DFT results

Q: What does HSE06 give for AlTaO4 (space group P1) (Cm configuration, 62% heteroatomic pairs) (remark: doubtful: it includes the strain energy of another functional's geometry)?
A: The energy relative to the ordered Cmc21 structure is -83.63 meV per atom.